Calculated properties

- BaBr6TlY (P-31c): r2SCAN+rVV10 electrons per atom (filled shells, Tl 6s) 2.0, band centre from the valence band top (filled shells, Tl 6s) -3.32 eV, electrons per atom (filled shells, Tl 6p) 0.8, electrons per atom (filled shells, Ba 5p) 6.0, band centre from the valence band top (filled shells, Ba 5p) -11.69 eV, electrons per atom (filled shells, Y 4d) 1.7
- CoNb2Pt (P4/mmm): r²SCAN states at the Fermi level per eV per atom of its element (Nb 4d) 0.97, states at the Fermi level per eV per atom of its element (Co 3d) 0.52, states at the Fermi level per eV per atom of its element (Pt 5d) 0.29
- MnPa2S6 (Pnnm): r2SCAN+rVV10 hole mass (along b) 3.2 m_e, hole mass (along a) 12 m_e, hole mass (along c) 21 m_e
- CdCu2SeSnTe3 (Cm): HSE calculated band gap 0.7 eV
- strontium borophosphate (SrBPO5) (P3_121): r2SCAN shifted to the HSE06 gap onset of direct absorption at 1 per μm 8.77 eV, calculated onset above band gap 1.34 eV, onset of direct absorption at 10 per μm 9.39 eV, direct absorption at 589 nm 0.00 per μm, efficiency of an ideal solar cell 0.5 μm thick by direct absorption 0.0 %
- CaBi3O7 (Pnma): r²SCAN formation energy -1.4 eV/atom
- Cl8K2Pb3 (C2/m): r2SCAN shifted to the HSE06 gap + SOC refractive index at 589 nm (nearly perpendicular to the bc plane) 1.88, refractive index at 589 nm (at 9° from c) 1.90, refractive index at 589 nm (along b) 1.91
- O10P2Ra2U (C2/m): r²SCAN calculated band gap 2.5 eV
- CeNa3Sb3Se8 (R-3m): r2SCAN+rVV10 nearest neighbours (Ce–Se) 2.86 Å, nearest neighbours (Sb–Se) 2.87 Å, nearest neighbours (Na–Se) 2.99 Å
- PtS3Y4 (Cmmm): r²SCAN bulk modulus 85 GPa
- NbNiSi (Pnma): r²SCAN volume 13 Å³/atom
- Ca3Pt2Sb3 (Cmcm): r²SCAN permittivity at 633 nm (ε1) 7.4, permittivity at 633 nm (ε2) 16